clean Sc$_2$O$_3$(111), bixbyite (D5_3) structure, reaction Sc(acac)3* + 3 H* (on O) → Sc vacancy holding 3 H + Sc(acac)3(g) at a top Sc atom (originally bonded to 5 O), in-plane supercell area: 1.67 nm2 / rev-vdW-DF2//r2SCAN+rVV10 (remark: not checked against measurements; a state may be metastable; the last uptake includes an O atom's return to its site) / energy required for desorption of the etch product: 2.84 eV
amorphous HfF$_4$, reaction Hf(hfac)4* → Hf vacancy + Hf(hfac)4(g) at a top Hf atom (originally bonded to 6 F), in-plane supercell area: 1.39 nm2 / rev-vdW-DF2//r2SCAN+rVV10 (remark: not checked against measurements; a state may be metastable; crowded by its periodic images; one site of one small amorphous model) / energy required for desorption of the etch product: 1.11 eV
fluorinated monoclinic HfO2(-111), with 18.3 F per nm², reaction Hf(NH3)2* + 4 F* → Hf vacancy + HfF4(NH3)2(g) at a top Hf atom (originally bonded to already come out onto the surface, 6.3 Å from its site, and has 6 F), in a rebuilt form of the surface, 1.31 nm² cell / ωB97M-V//r2SCAN+rVV10 (remark: not checked against measurements; the surface has many rebuilt forms, and lower ones may exist; the surface is metastable, as it has a lower form) / energy required for desorption of the etch product: 4.05 eV
(010) surface of fluorinated β-Ga$_2$O$_3$, 11.6 F atoms/nm², reaction Ga(CH3)2* + F* → Ga vacancy + GaF(CH3)2(g) at a top Ga atom (originally bonded to 3 F and 2 O), in-plane supercell area: 1.37 nm2 / r2SCAN+rVV10 (remark: not checked against measurements; a state may be metastable; the surface is metastable, as it has a lower form) / energy required for desorption of the etch product: 3.22 eV
CuCl$_2$(001) facet, reaction Cu(C2H5)* + Cl* → Cu vacancy + CuCl(C2H5)(g) at a top Cu atom (originally bonded to 4 Cl), in-plane supercell area: 1.67 nm2 / RPBE//r2SCAN+rVV10 (remark: not checked against measurements; a lower magnetic state may exist; a state may be metastable; an electron also moves, which the equation doesn't show; its electronic state is in doubt) / energy required for desorption of the etch product: 1.38 eV
In$_2$O$_3$(111) (bixbyite, Ia-3, fluorinated surface, 3.4 F/nm²), reaction InCl* + 2 F* → In vacancy + InF2Cl(g) at a top In atom (originally bonded to 3 O and 3 F), in-plane supercell area: 1.78 nm2 / HSE06-D3(BJ)//r2SCAN+rVV10 (remark: not checked against measurements) / energy required for desorption of the etch product: 6.02 eV
MgCl$_2$(10$\bar{1}$4) facet, reaction Mg(THF)* + 2 Cl* → Mg vacancy + MgCl2(THF)(g) at a top Mg atom (originally bonded to 5 Cl), in-plane supercell area: 1.56 nm2 / HSE06-D3(BJ)//r2SCAN+rVV10 (remark: not checked against measurements) / energy required for desorption of the etch product: 3.31 eV
fluorinated α-Al2O3(0001), with 10.2 F per nm², reaction Al(C2H5)3* → Al vacancy + Al(C2H5)3(g) at a top Al atom (originally bonded to 3 F and 3 O), in a rebuilt form of the surface, 1.37 nm² cell / RPBE//r2SCAN+rVV10 (remark: not checked against measurements; a state may be metastable; the starting site has a lower form; the surface has many rebuilt forms, and lower ones may exist) / energy required for desorption of the etch product: 1.04 eV
YF3(010), reaction YCl* + 2 F* → Y vacancy + YF2Cl(g) at a top Y atom (originally bonded to 8 F), 1.66 nm² cell / HSE06-D3(BJ)//r2SCAN+rVV10 (remark: not checked against measurements) / energy required for desorption of the etch product: 5.91 eV
chlorine-terminated m-HfO$_2$($\bar{1}$11) with a Cl surface density of 9.2 nm⁻², reaction Hf(C2H5)* + 3 Cl* → Hf vacancy + HfCl3(C2H5)(g) at a top Hf atom (originally bonded to 4 O and 3 Cl), in-plane supercell area: 1.31 nm2 / RPBE//r2SCAN+rVV10 (remark: not checked against measurements; includes the strain of a crowded layer; may include a rearrangement of the surface) / energy required for desorption of the etch product: -0.62 eV
GaF3(01-12) with one added GaF3 unit, reaction Ga(acac)* + 2 F* → GaF2(acac)(g) at the added Ga atom (originally bonded to 6 F), 2.01 nm² cell / r2SCAN+rVV10 (remark: not checked against measurements) / energy required for desorption of the etch product: 2.81 eV
α-AlF$_3$, (11$\bar{2}$0) surface, reaction Al* + 3 F* → Al vacancy + AlF3(g) at a top Al atom (originally bonded to 5 F), in-plane supercell area: 1.39 nm2 / RPBE//r2SCAN+rVV10 (remark: not checked against measurements) / energy required for desorption of the etch product: 2.24 eV
β-ZrF$_4$($\bar{1}$11) surface, reaction Zr(OCH3)* + 3 F* → Zr vacancy + ZrF3(OCH3)(g) at a top Zr atom (originally bonded to 6 F), in-plane supercell area: 1.80 nm2 / ωB97M-V//r2SCAN+rVV10 (remark: not checked against measurements) / energy required for desorption of the etch product: 3.01 eV
SrF2(111), reaction Sr(CH3)2* → Sr vacancy + Sr(CH3)2(g) at a top Sr atom (originally bonded to 7 F), 1.29 nm² cell / rev-vdW-DF2//r2SCAN+rVV10 (remark: not checked against measurements) / energy required for desorption of the etch product: 5.39 eV
LaF$_3$(0001) facet, reaction La(acnac)* + 2 F* → La vacancy + LaF2(acnac)(g) (acnac = 4-iminopent-2-en-2-olate) at a top La atom (originally bonded to 9 F), in-plane supercell area: 1.33 nm2 / RPBE//r2SCAN+rVV10 (remark: not checked against measurements) / energy required for desorption of the etch product: 2.12 eV
ScF3(100) at its fivefold site, reaction Sc(CH3)2* + F* → Sc vacancy + ScF(CH3)2(g) at a top Sc atom (originally bonded to 5 F), 1.62 nm² cell / ωB97M-V//r2SCAN+rVV10 (remark: not checked against measurements; the vacancy's form may be peculiar to r2SCAN+rVV10) / energy required for desorption of the etch product: 4.44 eV
fluorinated anatase TiO$_2$ (101) slab with 10.3 F atoms per square nanometre, reaction Ti(CH3)2* + 2 F* → Ti vacancy + TiF2(CH3)2(g) at a top Ti atom (originally bonded to 4 O and 2 F), in-plane supercell area: 1.16 nm2 / HSE06-D3(BJ)//r2SCAN+rVV10 (remark: not checked against measurements; a state may be metastable) / energy required for desorption of the etch product: 3.58 eV
SnF$_4$(001) facet, reaction Sn(py)* + 4 F* → Sn vacancy + SnF4(py)(g) (py = pyridine) at a top Sn atom (originally bonded to 6 F), in-plane supercell area: 1.65 nm2 / rev-vdW-DF2//r2SCAN+rVV10 (remark: not checked against measurements) / energy required for desorption of the etch product: 3.97 eV
bare wurtzite ZnO(10-10), reaction Zn(OiPr)2* + 2 H* (on O) → Zn vacancy holding 2 H + Zn(OiPr)2(g) at a top Zn atom (originally bonded to 3 O), 1.34 nm² cell / RPBE//r2SCAN+rVV10 (remark: not checked against measurements) / energy required for desorption of the etch product: 1.22 eV
β-ZrF$_4$(100) surface, reaction Zr(CH3)4* → Zr vacancy + Zr(CH3)4(g) at a top Zr atom (originally bonded to 6 F), in-plane supercell area: 1.54 nm2 / ωB97M-V//r2SCAN+rVV10 (remark: not checked against measurements) / energy required for desorption of the etch product: 2.24 eV
Y$_2$O$_3$(111) (bixbyite, Ia-3, fluorinated surface, 3.1 F/nm²), reaction Y* + 3 F* → Y vacancy + YF3(g) at a top Y atom (originally bonded to 3 O and 3 F), in-plane supercell area: 1.94 nm2 / RPBE//r2SCAN+rVV10 (remark: not checked against measurements) / energy required for desorption of the etch product: 6.10 eV
MgF2(110), reaction Mg(CO)2* + 2 F* → Mg vacancy + MgF2(CO)2(g) at a top Mg atom (originally bonded to 5 F), 1.58 nm² cell / ωB97M-V//r2SCAN+rVV10 (remark: not checked against measurements; a state may be metastable) / energy required for desorption of the etch product: 4.04 eV
(100) face of ZnCl$_2$ in the δ phase, reaction Zn(PMe3)* + 2 Cl* → Zn vacancy + ZnCl2(PMe3)(g) at a top Zn atom (originally bonded to 4 Cl), in-plane supercell area: 1.82 nm2 / HSE06-D3(BJ)//r2SCAN+rVV10 (remark: not checked against measurements) / energy required for desorption of the etch product: 2.63 eV
LaCl3(10-10), reaction La(OiPr)2* + Cl* → La vacancy + LaCl(OiPr)2(g) at a top La atom (originally bonded to 8 Cl), 1.96 nm² cell / ωB97M-V//r2SCAN+rVV10 (remark: not checked against measurements) / energy required for desorption of the etch product: 5.76 eV
ZnF2(110) with one added ZnF2 unit, reaction Zn(CH3)2* → Zn(CH3)2(g) at the added Zn atom (originally bonded to 5 F), 1.65 nm² cell / RPBE//r2SCAN+rVV10 (remark: not checked against measurements; a state may be metastable) / energy required for desorption of the etch product: -0.51 eV
Co(0001) with an adatom, reaction Co(Me2amd)2* → Co(Me2amd)2(g) (Me2amd = N,N'-dimethylacetamidinate) at the added Co atom (originally bonded to 3 Co), 1.31 nm² cell / r2SCAN+rVV10 (remark: not checked against measurements; a state may be metastable; another spin state is close in energy) / energy required for desorption of the etch product: 4.29 eV
NiCl$_2$(10$\bar{1}$4) facet, reaction Ni(acac)* + Cl* → Ni vacancy + NiCl(acac)(g) at a top Ni atom (originally bonded to 5 Cl), in-plane supercell area: 1.44 nm2 / HSE06-D3(BJ)//r2SCAN+rVV10 (remark: not checked against measurements) / energy required for desorption of the etch product: 2.74 eV